Calculated properties

compound, symmetry, system, theory, remark, result
Ni2Nb3, #139, -, DFT-HSE06, -, density of states within about 0.2 eV of the Fermi level 0.728 states/eV per atom
TaCu3S3Te, #160, -, DFT-HSE06, -, theoretical smallest direct gap 3.113 eV
Sn2NiSrSi, #107, -, MS1, -, density of states within about 0.2 eV of the Fermi level 0.303 states/eV per atom
AlIn4N5, #44, "+2.4% uniaxial strain along [010], other dimensions held", GFN1-xTB (tight binding), -, "energy relative to the unstrained cell 3.992 meV/atom; uniaxial stress, positive in tension 3.194 GPa"
Cd2Mg2SSe2Te, #38, -, DFT-PBEsol, -, mean electron effective mass 0.14 electron masses
Mo6SiAs, #200, -, DFT-HSE06, -, theoretical band gap 0.0 eV
TaNaK2O8, #121, -, DFT-HSE06, -, theoretical band gap 5.3 eV
CsClF2, #58, -, DFT-PBEsol, doubtful, mean electron effective mass 3.33 electron masses